First-principles data

Task: estimate the transition-state theory on HSE06-D3(BJ)//r²SCAN+rVV10 result for the reaction O-[C6H12BO2]* + MoCl5 → O-MoCl4* + [C6H12BO2]Cl at a full inhibitor layer of pinacolborane (bound by HBpin + H* → BC6H12O2* + H2; 2.7 per nm²), less one molecule per cell, on a-Al₂O₃ slab with 7.2 surface OH per nm² (lateral cell area 1.11 nm², under 10 Pa of gas) (remark: not checked against measurements; an unconfirmed saddle; one patch of a glass that a learned potential made; the slab has a lower form; with estimated vibrations).
Answer: Arrhenius activation energy of the reaction from the adsorbed state at 400 °C 1.07 eV, log10 of the rate constant from the adsorbed state in s⁻¹ at 400 °C 6.0, log kb (base 10, backward reaction, s⁻¹) at 400 °C 9.9 and log10 γ (γ = reaction probability per collision) at 400 °C -2.4

Q: What does transition-state theory on optB88-vdW//r²SCAN+rVV10 give for MoO2Cl2 adsorbed on a full inhibitor layer of octylphosphonic acid (bound by OctPO3H2 → PC8H18O3* + ½ H2; 5.0 per nm²) on clean TiN(100) (1.78 nm² surface unit cell) (remark: not checked against measurements; with estimated vibrations)?
A: The base-10 logarithm of the rate constant for desorption of the intact molecule in s⁻¹ at 250 °C is 12.9.

Q: What does transition-state theory on optB88-vdW//r²SCAN+rVV10 give for bis(ethylcyclopentadienyl)ruthenium adsorbed on a full inhibitor layer of 1-hexene (bound by BuCHCH2 → C6H11* + ½ H2; 2.7 per nm²) on clean (111) surface of copper (lateral cell area 1.48 nm², under 10 Pa of gas) (remark: not checked against measurements; with estimated vibrations)?
A: The log10 of the equilibrium fractional coverage by the intact molecule at 250 °C, ignoring reactions is -4.6.

Q: What does transition-state theory on r²SCAN+rVV10 give for the reaction [C6H15O3Si]* + MoO2Cl2 → Cl* + [C6H15O3Si]MoO2Cl* at a full inhibitor layer of trimethoxy(propyl)silane (bound by Si(nPr)(OMe)3 → SiC6H15O3* + ½ H2; 1.8 per nm²) on clean (111) surface of platinum (lateral cell area 1.67 nm², under 10 Pa of gas) (remark: not checked against measurements; from a constrained structure, not a true saddle; the top may be a constrained point on the way into the layer; with estimated vibrations)?
A: The log10 of the frequency factor for reaction of the adsorbed molecule in s⁻¹ at 400 °C is 12.6.

Q: What does transition-state theory on r²SCAN+rVV10 give for tricarbonyl(trimethylenemethane)ruthenium adsorbed on a full inhibitor layer of butylphosphonic acid (bound by BuPO3H2 + OH* → PC4H10O3* + H2O; 4.7 per nm²) on a-Ta₂O₅ slab with 4.7 surface OH per nm² (lateral cell area 1.27 nm², under 10 Pa of gas) (remark: not checked against measurements; one patch of a glass that a learned potential made; the slab has a lower form; with estimated vibrations)?
A: The log10 of the equilibrium fractional coverage by the intact molecule at 250 °C, ignoring reactions is -9.2.

Task: estimate the transition-state theory on optB88-vdW//r²SCAN+rVV10 result for the reaction C5H10F3OSi* + H* → C5H11F3OSi at a full inhibitor layer of (dimethylamino)dimethyl(3,3,3-trifluoropropyl)silane (bound by SiMe2(C2H4CF3)(NMe2) + H* → SiC5H10F3* + C2H7N; 2.1 per nm²) on a-SiO₂ slab with 4.1 surface OH per nm² (1.45 nm² surface unit cell) (remark: r2SCAN+rVV10 missed its lab check on layers' densities and losses; one patch of a glass that a learned potential made; the reference surface relaxed to a lower form; the slab has a lower form).
Answer: Ea for desorption of the gaseous product (Arrhenius, 250 °C) 1.09 eV and base-10 logarithm of the product desorption rate constant in s⁻¹ at 250 °C 7.4

Q: What does rev-vdW-DF2//r²SCAN+rVV10 give for the reaction Ru(dmbd)(CO)3 → Ru(dmbd)(CO)2* + CO* (Ru(dmbd)(CO)3 = tricarbonyl(2,3-dimethylbutadiene)ruthenium) on bare NiSi(010) surface, indexed in Pnma with b as the shortest axis (1.13 nm² surface unit cell) (remark: not checked against measurements; the slab has a lower form)?
A: The ΔE_rxn (separated reactants → adsorbed products) is -1.99 eV.

Task: estimate the rev-vdW-DF2//r²SCAN+rVV10 result for the reaction Hf(NMe2)4 → Hf(NMe2)3* + NMe2* (Hf(NMe2)4 = tetrakis(dimethylamido)hafnium) at a full inhibitor layer of butanethiol (bound by BuSH → C4H9S* + ½ H2; 6.1 per nm²), less one molecule per cell, on clean (110) surface of tungsten (1.48 nm² surface unit cell) (remark: not checked against measurements; from a constrained structure, not a true saddle; the reference layer relaxed to a lower form).
Answer: apparent barrier (transition state vs. separated reactants) 5.12 eV, activation barrier from the adsorbed state 5.69 eV and shift of the transition-state energy by the inhibitor, inhibited less uninhibited surface, each at its best site 8.13 eV

Task: estimate the transition-state theory on rev-vdW-DF2//r²SCAN+rVV10 result for H2O adsorbed on a full inhibitor layer of ethanol (bound by EtOH + OH* → C2H5O* + H2O; 3.4 per nm²) on amorphous WO3 with 4.1 OH per nm² (a model of tungsten's native oxide) (1.46 nm² cell, gas at 10 Pa) (remark: r2SCAN+rVV10 missed its lab check on layers' densities and losses; one patch of a glass that a learned potential made).
Answer: log10 of the equilibrium fractional coverage by the intact molecule at 250 °C, ignoring reactions -7.9

Task: estimate the transition-state theory on ωB97M-V//r²SCAN+rVV10 result for the reaction Ge-H* + HfCl4 → Ge-Cl* + HfHCl3 on Ge(100)-(2×1) with two H per dimer, one on each dimer atom (lateral cell area 1.28 nm², under 10 Pa of gas) (remark: r2SCAN+rVV10 missed its lab check on sticking probabilities).
Answer: log10(net TOF / s⁻¹) at 150 °C, without competing reactions -9.8, log10(net TOF / s⁻¹) at 250 °C, without competing reactions -7.8, log10(net TOF / s⁻¹) at 350 °C, without competing reactions -6.5 and log10(net TOF / s⁻¹) at 450 °C, without competing reactions -5.6

Q: What does transition-state theory on ωB97M-V//r²SCAN+rVV10 give for the reaction MoO(OH)(acac)2* + H2 → MoHO(OH)(acac)* + Hacac on AlN(0001), with NH2 on three in four of the top Al atoms and NH3 on the rest, carrying the product of N-H* + MoO2(acac)2 → N-MoO(OH)(acac)2* (lateral cell area 1.00 nm², under 10 Pa of gas) (remark: not checked against measurements; the polar slab has an unscreened field; the precursor's own reaction is doubtful; with estimated vibrations)?
A: The Ea for desorption of the gaseous product (Arrhenius, 250 °C) is 0.94 eV and the base-10 logarithm of the product desorption rate constant in s⁻¹ at 250 °C is 8.1.

Q: What does r²SCAN+rVV10 give for the reaction [C7H5O2]* + Ru(EtCp)2 → EtCp* + [C7H5O2]Ru(EtCp)* (Ru(EtCp)2 = bis(ethylcyclopentadienyl)ruthenium) at a full inhibitor layer of benzoic acid (bound by PhCOOH → C7H5O2* + ½ H2; 1.9 per nm²) on bare Ru(0001) (1.57 nm² cell) (remark: not checked against measurements; from a constrained structure, not a true saddle; its electronic state is in doubt)?
A: The apparent barrier (transition state vs. separated reactants) is 3.67 eV and the activation barrier from the adsorbed state is 4.63 eV.

Q: What does rev-vdW-DF2//r²SCAN+rVV10 give for the reaction MoF6 → MoF5* + F* at a full inhibitor layer of butylphosphonic acid (bound by BuPO3H2 → PC4H10O3* + ½ H2; 5.9 per nm²) on bare Mo(110) (1.54 nm² cell) (remark: not checked against measurements; a structure isn't fully relaxed; from a constrained structure, not a true saddle; its electronic state is in doubt; the adsorbed precursor is ionized, so this holds only at about one per cell; the inhibitors move aside, over an unknown barrier)?
A: The activation barrier from the adsorbed state is 6.45 eV.

Task: estimate the transition-state theory on r²SCAN+rVV10 result for the reaction [C4H9O3P]H* + HfCl4 → [C4H9O3P]HfCl3* + HCl at a full inhibitor layer of butylphosphonic acid (bound by BuPO3H2 → PC4H10O3* + ½ H2; 5.2 per nm²) on bare cubic TaN(100), distorted (lateral cell area 1.54 nm², under 10 Pa of gas) (remark: not checked against measurements; a higher saddle may lie on the way; from a constrained structure, not a true saddle; the ideal slab's distortion is peculiar to this cell; with estimated vibrations).
Answer: Arrhenius activation energy of the reaction from the adsorbed state at 250 °C 2.49 eV, log10 of the frequency factor for reaction of the adsorbed molecule in s⁻¹ at 250 °C 11.6, log10 of the rate constant from the adsorbed state in s⁻¹ at 250 °C -12.4 and log10 γ (γ = reaction probability per collision) at 250 °C -24.9

Q: What does HSE06-D3(BJ)//r²SCAN+rVV10 give for the reaction HfCl4 → HfCl4* (between the inhibitors) at a full inhibitor layer of 3-hexyne (bound by hexyne + H* → C6H11*; 2.8 per nm²) on Cu₂O(100) with 5.6×10¹⁴ cm⁻² bridging OH (copper native oxide model) (1.43 nm² surface unit cell) (remark: not checked against measurements)?
A: The ΔE_rxn (separated reactants → adsorbed products) is -1.80 eV.

Q: What does transition-state theory on r²SCAN+rVV10 give for the reaction Ru(EtCp)(dmpd) → RuC14H20* (in which its Ru-C bond parts; Ru(EtCp)(dmpd) = (2,4-dimethylpentadienyl)(ethylcyclopentadienyl)ruthenium) on amorphous MoO3 with 4.1 OH per nm² (a model of molybdenum's native oxide) (1.46 nm² cell, gas at 10 Pa) (remark: this method missed its lab check on sticking probabilities; a spin crossing wasn't calculated; an approximate top, which may be no true saddle; an electron probably moves on adsorption; its electronic state is in doubt; one patch of a glass that a learned potential made; the adsorbed molecule is an ion; the path was followed in a higher electronic state; with estimated vibrations)?
A: The Arrhenius activation energy of the reaction from the adsorbed state at 250 °C is 0.82 eV, the log10 of the frequency factor for reaction of the adsorbed molecule in s⁻¹ at 250 °C is 12.3, the log10 of the rate constant from the adsorbed state in s⁻¹ at 250 °C is 4.4 and the log10 of the one-way (forward) rate per site in s⁻¹ at 250 °C, with no reverse reaction is 3.9.

Q: What does transition-state theory on r²SCAN+rVV10 give for the reaction N-H* + Hf(NMe2)4 → N-Hf(NMe2)3* + HNMe2 (Hf(NMe2)4 = tetrakis(dimethylamido)hafnium) at a full inhibitor layer of 1,2-ethanedithiol (bound by ethanedithiol + NH2* → C2H5S2* + NH3; 3.4 per nm²) on amorphous Si₃N₄ film surface with NH₂ and NH site densities of 4.3 and 4.3 nm⁻², respectively (lateral cell area 1.16 nm², under 10 Pa of gas) (remark: not checked against measurements; an unconfirmed saddle; its edge-sharing tetrahedra may be unusually reactive; one patch of a glass that a learned potential made; the reference layer relaxed to a lower form; the slab has a lower form; with estimated vibrations)?
A: The log10 of the frequency factor for reaction of the adsorbed molecule in s⁻¹ at 250 °C is 9.4 and the log10 of the rate constant from the adsorbed state in s⁻¹ at 250 °C is -11.0.

Task: estimate the r²SCAN+rVV10 result for the reaction Ru(dmbd)(CO)2* + H2 → Ru(dmbd)(CO)(H2)* + CO on HfO₂ (amorphous, 6.7 OH/nm²) with the adsorbate from Ru(dmbd)(CO)₃ → Ru(dmbd)(CO)₂* + CO (1.19 nm² surface unit cell) (remark: not checked against measurements; one patch of a glass that a learned potential made; the ligand could probably leave far faster unaided; the precursor's own reaction is doubtful).
Answer: activation barrier from the adsorbed state 1.89 eV and apparent barrier (transition state vs. separated reactants) 1.76 eV

Q: What does transition-state theory on r²SCAN+rVV10 give for the reaction MoCl5 → MoCl4* + Cl* at a full inhibitor layer of trimethoxy(propyl)silane (bound by Si(nPr)(OMe)3 → SiC6H15O3* + ½ H2; 1.4 per nm²), less one molecule per cell, on clean (0001) surface of cobalt (lateral cell area 1.47 nm², under 10 Pa of gas) (remark: not checked against measurements; an unconfirmed saddle; its electronic state is in doubt; other bonds change too; the product can fall back, so it assumes a further step that takes 1 s; with estimated vibrations)?
A: The log10(net TOF / s⁻¹) at 250 °C, without competing reactions is 2.8, the log10(net TOF / s⁻¹) at 400 °C, without competing reactions is 2.2 and the log10(net TOF / s⁻¹) at 550 °C, without competing reactions is 1.8.

Q: What does r²SCAN+rVV10 give for (cyclopentadienyl)tris(dimethylamido)hafnium adsorbed on Si(100)(2×1) saturated with one NH₂/H pair per dimer (all NH₂ on one side of the row) (1.18 nm² surface unit cell)?
A: The change in the cell's dipole moment on adsorption (positive if its positive end points outward) is 0.27 e Å, the ΔZPE for adsorption is 0.04 eV and the entropy change upon adsorption within the harmonic approximation, T = 250 °C, p = 1 bar is -219 J/(mol K).

Q: What does rev-vdW-DF2//r²SCAN+rVV10 give for the reaction Ru(EtCp)2 → C14H17Ru* + H* (by C-H scission; Ru(EtCp)2 = bis(ethylcyclopentadienyl)ruthenium) at a full inhibitor layer of butylphosphonic acid (bound by BuPO3H2 + OH* → PC4H10O3* + H2O; 3.8 per nm²), less one molecule per cell, on disordered RuO₂ on Ru(0001) with an OH density of 3.8 nm⁻² (ruthenium native-oxide model) (1.57 nm² surface unit cell) (remark: not checked against measurements; its electronic state is in doubt; one patch of a glass that a learned potential made; the reference layer relaxed to a lower form)?
A: The ΔE_rxn (separated reactants → adsorbed products) is 1.31 eV.

Task: estimate the transition-state theory on r²SCAN+rVV10 result for the reaction Ru(tmm)(CO)3 → C7H5O3Ru* + H* (by C-H scission; Ru(tmm)(CO)3 = tricarbonyl(trimethylenemethane)ruthenium) at a full inhibitor layer of ethanol (bound by EtOH + OH* → C2H5O* + H2O; 5.7 per nm²) on OH-terminated wz-CoO(0001), 5.7 bridge-bonded OH per nm², a model for cobalt's native oxide (lateral cell area 1.40 nm², under 10 Pa of gas) (remark: not checked against measurements; an unconfirmed saddle; the inhibitors move aside, over an unknown barrier; the product can fall back, so it assumes a further step that takes 1 s; with estimated vibrations).
Answer: log10(net TOF / s⁻¹) at 150 °C, without competing reactions -43.0, log10(net TOF / s⁻¹) at 250 °C, without competing reactions -37.4 and log10(net TOF / s⁻¹) at 350 °C, without competing reactions -33.6

Q: What does transition-state theory on rev-vdW-DF2//r²SCAN+rVV10 give for the reaction O-H* + Mo(cht)(CO)3 → O-Mo(CO)3(cht·H)* (Mo(cht)(CO)3 = tricarbonyl(cycloheptatriene)molybdenum) on hydroxylated monoclinic ZrO₂(-111) with 4.5 bridging OH nm⁻² (lateral cell area 1.33 nm², under 10 Pa of gas) (remark: this method missed its lab check on sticking probabilities; a lower, reacted state exists)?
A: The log kb (base 10, backward reaction, s⁻¹) at 250 °C is 10.6.

Q: What does transition-state theory on HSE06-D3(BJ)//r²SCAN+rVV10 give for the reaction Ru(tmm)(CO)3 → Ru(tmm)(CO)2* + CO (Ru(tmm)(CO)3 = tricarbonyl(trimethylenemethane)ruthenium) at a full inhibitor layer of aniline (bound by aniline + OH* → C6H6N* + H2O; 4.3 per nm²), less one molecule per cell, on a-InGaZnO₄ slab with 6.9 surface OH per nm² (lateral cell area 1.16 nm², under 10 Pa of gas) (remark: not checked against measurements; a higher saddle may lie on the way; one patch of a glass that a learned potential made; the slab has a lower form; with estimated vibrations)?
A: The log10(net TOF / s⁻¹) at 150 °C, without competing reactions is -31.8, the log10(net TOF / s⁻¹) at 250 °C, without competing reactions is -25.8 and the log10(net TOF / s⁻¹) at 350 °C, without competing reactions is -21.8.